Within DFT (r2SCAN), a (001)-oriented Pd₆S surface in P2₁/c is found to have a surface formation energy of 1.30 J/m^2.
a (110)-oriented CePd₂Sn₃ surface in Pbcm was studied in DFT (r2SCAN), where its surface formation energy equals 0.86 J/m^2.
Within a hydrogen-like model (on r2SCAN's band mass), an interstitial Al atom (Alᵢ) in ZnIn₄P₄S in R3m (remark: a hydrogen-like estimate) is found to have a donor ionization energy of 0.01 eV.
Within r2SCAN+U, a (101̄)-oriented Ca₂TaMoO₆ surface in P2₁/m is found to have a valence band maximum below the vacuum level of 3.25 eV.